Computed values

r2SCAN gives the (110) surface of YZr2N3 (P4/nmm) a surface energy per unit area of 1.27 J/m2. r2SCAN predicts that Bi$_{2}$Ti$_{2}$O$_{7}$(01$\bar{1}$4) (P3$_{2}$) has a surface energy per unit area of 0.72 J/m2. r²SCAN+U predicts that TiNb$_{4}$V$_{3}$O$_{10}$(100) (C2/c) has a surface energy per unit area of 2.00 J/m2. r2SCAN predicts that Co$_{3}$Ge$_{3}$Si$_{4}$(110) (Im$\bar{3}$m) (no spin) has a surface energy per unit area of 1.23 J/m2. r2SCAN predicts that WC-type HfS(0001) (P$\bar{6}$m2) has a surface energy per unit area of 1.77 J/m2. r2SCAN gives the (0001) surface of CaScAsF2 (P63mc) (remark: may be polar) a surface energy per unit area of 0.57 J/m2. PBEsol gives the (21-31) surface of CaCuZn4 (P-6m2) a surface energy per unit area of 1.17 J/m2. r2SCAN gives the (131) surface of ScTc2SiC (Cmcm) a surface energy per unit area of 2.16 J/m2. r2SCAN gives CuSi$_{2}$P$_{3}$(310) (Cmc2$_{1}$) a surface energy per unit area of 1.00 J/m2. r2SCAN predicts that Ca$_{6}$SiBi$_{2}$(101) (P2$_{1}$/c) (remark: perhaps lowered by a distortion) has a surface energy per unit area of 0.53 J/m2. r2SCAN predicts that WTc$_{3}$(111) (P4$_{2}$/mmc) has a surface energy per unit area of 3.04 J/m2. r²SCAN+rVV10 gives the (0001) surface of Cd5P2I4 (P31m) (remark: may be polar) a surface energy per unit area of 0.39 J/m2. r2SCAN gives Ge$_{3}$SiO$_{8}$(010) (P2$_{1}$/c) a surface energy per unit area of 1.20 J/m2. r²SCAN+rVV10 predicts that Gd$_{2}$RhIrB$_{4}$(11$\bar{1}$) (P2$_{1}$/m) has a surface energy per unit area of 2.35 J/m2. r²SCAN+rVV10 predicts that Y$_{4}$CoSc$_{3}$W$_{4}$O$_{24}$(11$\bar{1}$) (Cc) (no spin) (remark: may be polar) has a surface energy per unit area of 1.67 J/m2. r2SCAN predicts that Mn$_{4}$FeTe$_{5}$(10$\bar{1}$7) (R$\bar{3}$m) (remark: perhaps lowered by a distortion) has a surface energy per unit area of 0.33 J/m2.